Simulation summary

OFR2 gives SrNi2Ge (P63/mmc) a mean density of states in a window of roughly ±0.4 eV centred on EF of 0.613 states/eV per atom. DFT-PBEsol predicts that the neutral H interstitial in Ge3C2 (Imm2, no. 44) (30-atom simulation cell) (remark: doubtful: it relaxed to a cell whose proportions differ from the given one's by over 8%) has a mean density of states in a window of roughly ±0.4 eV centred on EF of 0.065 states/eV per atom. DFT-PBEsol predicts that an Al substitutional on Rh in L12 Rh3Nb (doped with 8.33% aluminum) has a mean density of states in a window of roughly ±0.4 eV centred on EF of 0.528 states/eV per atom. DFT-PBEsol predicts that a neutral Ti monovacancy in Al5Ti2 (I4/mmm, no. 139) (35-atom simulation cell) has a mean density of states in a window of roughly ±0.4 eV centred on EF of 0.661 states/eV per atom. DFT (LDA) gives a Be substitutional on Al in C11b AlCr2 (I4/mmm, no. 139) (doped with 11.1% beryllium) a mean density of states in a window of roughly ±0.4 eV centred on EF of 0.756 states/eV per atom. DFT-PBEsol gives a Mo substitutional on Zr in CoFeZr4 (I422, no. 97) (sublattice concentration 1/16) a mean density of states in a window of roughly ±0.4 eV centred on EF of 1.171 states/eV per atom. DFT-r2SCAN predicts that a B substitutional on C in ZnTa4C2P (P-6m2, no. 187) (sublattice concentration 1/8) has a mean density of states in a window of roughly ±0.4 eV centred on EF of 0.278 states/eV per atom. DFT-HSE06 gives a neutral Bi monovacancy in BiPdMg4 (C2/c, no. 15) (24-atom simulation cell) a mean density of states in a window of roughly ±0.4 eV centred on EF of 0.308 states/eV per atom. r2SCAN+SOC gives neutral Y on the Au site in Au2RhY (I4/mmm, no. 139) (36-atom simulation cell) a mean density of states in a window of roughly ±0.4 eV centred on EF of 0.328 states/eV per atom. GAM gives ZnPd6Mo (P4/mmm, no. 123) a mean density of states in a window of roughly ±0.4 eV centred on EF of 0.651 states/eV per atom. DFT-r2SCAN predicts that neutral Cu on the Ru site in Cu2RuO5 (C2/m, no. 12) (32-atom simulation cell) has a mean density of states in a window of roughly ±0.4 eV centred on EF of 0.550 states/eV per atom. DFT-PBEsol gives Zr6N (P-31m, no. 162) a mean density of states in a window of roughly ±0.4 eV centred on EF of 0.931 states/eV per atom. DFT-r2SCAN predicts that the neutral B interstitial in PtRh3Te8 (C2/m, no. 12) (36-atom simulation cell) has a mean density of states in a window of roughly ±0.4 eV centred on EF of 0.367 states/eV per atom. DFT-r2SCAN predicts that a neutral Fe vacancy in Ti2FeIr (P4/mmm) (32-atom cell) has a mean density of states in a window of roughly ±0.4 eV centred on EF of 0.581 states/eV per atom, a spin polarization near the Fermi level of 22.93 %, a total spin magnetic moment of the cell of 3.143 μ_B and a maximum spin magnetic moment on a single atom of 1.814 μ_B. r2SCAN+D4+SOC predicts that AgGa2Al5 (C2/m) has a mean density of states in a window of roughly ±0.4 eV centred on EF of 0.327 states/eV per atom. vdW-DF predicts that Hg2AgPd4Ta2 (C2/m, no. 12) has a mean density of states in a window of roughly ±0.4 eV centred on EF of 0.611 states/eV per atom. DFT-r2SCAN gives a neutral Mn monovacancy in MnMo4B2Si (Fmmm, no. 69) (32-atom simulation cell) (remark: not the ground state) a mean density of states in a window of roughly ±0.4 eV centred on EF of 0.515 states/eV per atom, a spin polarization near the Fermi level of 16.24 %, a total spin magnetic moment of the cell of 7.663 μ_B and a maximum spin magnetic moment on a single atom of 2.642 μ_B. mBEEF gives a neutral Zn interstitial in Zn3Ir2Ti3 (P-62m, no. 189) (24-atom simulation cell) a mean density of states in a window of roughly ±0.4 eV centred on EF of 0.538 states/eV per atom. r2SCAN+rVV10 predicts that a neutral S monovacancy (next to 1 Nb and 2 Ta) in MoNbTa2S8 (Pmm2, no. 25) (24-atom simulation cell) has a mean density of states in a window of roughly ±0.4 eV centred on EF of 0.386 states/eV per atom. MS0 predicts that neutral Nb on the Ir site (next to 11 Ir and 1 Nb) in Ir8Nb (I4/mmm, no. 139) (27-atom simulation cell) has a mean density of states in a window of roughly ±0.4 eV centred on EF of 0.883 states/eV per atom. r2SCAN-L predicts that SrTa2Nb2O6 (P4/mmm) has a mean density of states in a window of roughly ±0.4 eV centred on EF of 0.236 states/eV per atom. DFT-PBEsol predicts that Pt3NbTi2 (Imma, no. 74) has a mean density of states in a window of roughly ±0.4 eV centred on EF of 0.831 states/eV per atom, a spin polarization near the Fermi level of 0.53 %, an isotropic shear modulus μ (Hill approximation) of 101.3 GPa, an E_VRH of 264.9 GPa, a maximum spin magnetic moment on a single atom of 0.168 μ_B and a polycrystalline Poisson's ratio ν (Hill average) of 0.307. DFT-PBEsol predicts that Ni2Pd2TiHf2Sb4 (P1, no. 1) has a mean density of states in a window of roughly ±0.4 eV centred on EF of 0.411 states/eV per atom. DFT-PBEsol gives a neutral Ta vacancy in TaRhNi4 (F-43m) (24-atom cell) a mean density of states in a window of roughly ±0.4 eV centred on EF of 1.518 states/eV per atom, a total spin magnetic moment of the cell of 0.011 μ_B and a maximum spin magnetic moment on a single atom of 0.001 μ_B. DFT-r2SCAN gives ordered Sr0.75Ca0.25FeO3 (P4/mmm, no. 123) a mean density of states in a window of roughly ±0.4 eV centred on EF of 0.177 states/eV per atom, a spin polarization near the Fermi level of 5.10 % and a maximum spin magnetic moment on a single atom of 3.235 μ_B. DFT-HSE06 predicts that SnGa3Au4Ca2 (P-4m2, no. 115) has a mean density of states in a window of roughly ±0.4 eV centred on EF of 0.334 states/eV per atom. BEEF-vdW gives a Fe substitutional on Co in CoIrMn2Ti2Ge2 (P-4m2, no. 115) (sublattice concentration 1/4) a mean density of states in a window of roughly ±0.4 eV centred on EF of 0.613 states/eV per atom. DFT-r2SCAN predicts that an Al substitutional on Mg (next to 2 Ag, 1 Au, 5 La and 4 Mg) in AgAuLa2Mg4 (Amm2, no. 38) (sublattice concentration 1/16) has a mean density of states in a window of roughly ±0.4 eV centred on EF of 0.590 states/eV per atom. DFT-PBEsol gives a Fe substitutional on Mn in Cu3Au-type Mn3Ge (sublattice concentration 1/24) a mean density of states in a window of roughly ±0.4 eV centred on EF of 1.137 states/eV per atom, a spin polarization near the Fermi level of 46.46 %, a total spin magnetic moment of the cell of 41.08 μ_B and a maximum spin magnetic moment on a single atom of 1.878 μ_B. r2SCAN-L gives VWS2Se2 (P1, no. 1) a mean density of states in a window of roughly ±0.4 eV centred on EF of 0.529 states/eV per atom. r2SCAN+SOC gives a neutral Si interstitial in ZnLaSi (P63/mmc, no. 194) (36-atom simulation cell) a mean density of states in a window of roughly ±0.4 eV centred on EF of 0.460 states/eV per atom. DFT-r2SCAN predicts that neutral Al on the Zr site in Al8NiZr2 (P4/mmm, no. 123) (33-atom simulation cell) has a mean density of states in a window of roughly ±0.4 eV centred on EF of 0.333 states/eV per atom.